Simulation summary

r²SCAN gives La2Pt3AgZn4 [P-4m2] a (ρλ)_max (worst transport axis) of 24.7 ×10⁻¹⁶ Ω m². r²SCAN predicts that CrMn2Ru5 [Cm] has a (ρλ)_max (worst transport axis) of 23.3 ×10⁻¹⁶ Ω m². r²SCAN gives PtAlTeO6 [P4_2nm] a (ρλ)_max (worst transport axis) of 116 ×10⁻¹⁶ Ω m². r²SCAN gives RhIr2B2 [P2_1/m] a (ρλ)_max (worst transport axis) of 13.4 ×10⁻¹⁶ Ω m². r²SCAN predicts that Ti10Ga6N [P-31m] has a (ρλ)_max (worst transport axis) of 26.3 ×10⁻¹⁶ Ω m² and a current spin polarization of -1 %. r2SCAN+rVV10 predicts that HfVSe4 [C2/m] has a (ρλ)_max (worst transport axis) of 662 ×10⁻¹⁶ Ω m² and a current spin polarization of 10 %. r²SCAN gives Sc2MoRh9 [P4/mmm] a (ρλ)_max (worst transport axis) of 11.8 ×10⁻¹⁶ Ω m². r²SCAN predicts that Sr5Au2Bi [I4/mcm] has a (ρλ)_max (worst transport axis) of 49.1 ×10⁻¹⁶ Ω m² and a current spin polarization of 11 %.